First-principles data

According to rVV10, AsSb3 in Cm (remark: doubtful) has a density of states within about 0.2 eV of the Fermi level of 0.090 states/eV per atom.
According to PET-OMat-S (machine-learned potential), tetragonal Ni₃Co₃Fe₂ in P-4m2, #115 has a volume of 11.0 Å³ per atom.
According to LDA, monoclinic In₂GeSiO₇ in Cm, #8 (remark: doubtful: it includes the strain energy of another functional's geometry) has an energy of formation of -2.22 eV per atom.
At the PBE+D3(BJ) level, hexagonal SnC₇ in P-6m2, #187 shows a density of 3.410 g/cm³, a mean distance to the nearest neighbour of 1.677 Å, a lattice constant a of 2.905 Å, a lattice constant c of 13.52 Å and a mean distance from the Sn site to its 3 nearest neighbours of 1.677 Å.
At the r²SCAN+rVV10 level, WMoO6 in Pmn21 shows a hole mass (harmonic mean over directions) of 1.749 m_e.
According to MACE-MPA-0 (machine-learned potential), rhombohedral Ga₂InScO₆ in R3, #146 (-3.6% uniaxial strain along [1-100]) has an energy relative to the unstrained cell of 9.580 meV/atom and a uniaxial stress, positive in tension of -7.625 GPa.
At the r²SCAN level, monoclinic Ru₃CoSi₄ in Pm, #6 shows a theoretical band gap of 0.00 eV.
At the MACE-MPA-0 (machine-learned potential) level, Ga3O4 in Fd-3m shows a volume of 11.3 Å³ per atom.
At the GGA-PBE level, orthorhombic HgBaGeSe₄ in Ama2, #40 (+3.6% shear strain between [001] and [010]) shows a hole mass (harmonic mean over directions) of 0.812 m_e, an energy relative to the unstrained cell of 2.259 meV/atom and a shear stress of 0.639 GPa.
According to GGA-PBE, CoNi3Ge2Si2 in Pm (on the lattice of PdNi3Ge2Si2) has a density of states within about 0.2 eV of the Fermi level of 0.320 states/eV per atom.
At the GGA-PBE level, RbCuScN2 in P-4m2 (+1% uniaxial strain along [100]) shows a density of states within about 0.2 eV of the Fermi level of 0.522 states/eV per atom, a spin polarisation near the Fermi level of 20.79 %, a largest spin moment on one atom of 0.214 μB, an energy relative to the unstrained cell of 0.088 meV/atom and a uniaxial stress, positive in tension of 0.331 GPa.
According to GGA-PBE, trigonal ordered In₀.₇₅Al₀.₂₅N in P3m1, #156 has a bulk modulus of 127 GPa.
At the EAM (force field) level, orthorhombic CoPtFe₂ in Cmmm, #65 shows a lowest optical phonon at the zone centre (negative if imaginary) of 82.76 cm⁻¹.
At the r²SCAN+SOC level, hexagonal Al₃Zr₂C₄ in P6₃/mmc, #194 shows a density of states within about 0.4 eV of the Fermi level of 0.105 states/eV per atom.
According to GGA-PBEsol, SrAl2SnO6 in R32 (on the lattice of BaAl2SnO6) has a mean distance to the nearest neighbour of 1.994 Å and a mean distance from the Sr site to its 12 nearest neighbours of 2.730 Å.
At the GGA-PBE level, ThCr2Si2-type Co₂PrSi₂ (-0.8% biaxial strain in the (001) plane) shows a density of states within about 0.2 eV of the Fermi level of 1.438 states/eV per atom, a largest spin moment on one atom of 1.840 μB and a mean in-plane stress, positive in tension of -1.863 GPa.